Simulation summary

PET-OMat-S (machine-learned potential) run on tetragonal ordered Hf0.5Zr0.5SiO4 (I-4), +2.4% biaxial strain in the (001) plane finished: atomic volume = 10.2 A^3/atom